formula & symmetry & functional & result \\
\hline
BaTa2O6 (barium metatantalate) & P4/mmm, tetragonal & DFT-r2SCAN & d_NN(Ta–O) 1.90 Å; d_NN(Ba–O) 2.79 Å \\
CaAu4Al3 & P4/mmm & DFT-r2SCAN & d_NN(Au–Al) 2.55 Å; d_NN(Ca–Al) 3.37 Å \\
V2O3(SO4)2 & P21/c & DFT-r2SCAN & d_NN(S–O) 1.44 Å; d_NN(V–O) 1.55 Å \\
Cs3PbGe2Br9 & P-3m1, trigonal & r²SCAN+rVV10 & d_NN(Ge–Br) 2.73 Å; d_NN(Pb–Br) 2.94 Å; d_NN(Cs–Br) 3.94 Å \\
RuPtP & Pnma, orthorhombic & DFT-r2SCAN & d_NN(Ru–P) 2.29 Å; d_NN(Pt–P) 2.36 Å \\
TaZn7 & Fm-3m, cubic & DFT-r2SCAN & d_NN(Ta–Zn) 2.75 Å; Zn–Zn nearest-neighbor distance 2.75 Å \\
ZrIn3 & I4/mmm, tetragonal & DFT-r2SCAN & In–In nearest-neighbor distance 3.06 Å; d_NN(Zr–In) 3.06 Å \\
SrRh3Ge2 & Imma, orthorhombic & DFT-r2SCAN & d_NN(Rh–Ge) 2.46 Å; d_NN(Sr–Rh) 3.27 Å \\
NaEuPS4 & P21/m, monoclinic & DFT-r2SCAN & d_NN(P–S) 2.02 Å; d_NN(Na–S) 2.93 Å; d_NN(Eu–S) 2.95 Å \\
SrCa(SO4)2 & P-3m1, trigonal & DFT-r2SCAN & d_NN(S–O) 1.47 Å; d_NN(Ca–O) 2.31 Å; d_NN(Sr–O) 2.65 Å \\
MgZr7 & Fm-3m, cubic & DFT-r2SCAN & d_NN(Mg–Zr) 3.20 Å; Zr–Zr nearest-neighbor distance 3.20 Å \\
Hg2Tl2Se & R-3m & r²SCAN+rVV10 & Hg–Hg nearest-neighbor distance 3.01 Å; d_NN(Tl–Se) 3.13 Å \\